* In7N6As (P1, #1), S_N center (site 3 of 6), 1 out of 12: DFT-PBEsol average DOS within approximately ±0.4 eV of the Fermi level 0.095 states/eV per atom
* Zr3Zn3N (Fd-3m): r2SCAN+SOC average DOS within approximately ±0.4 eV of the Fermi level 0.604 states/eV per atom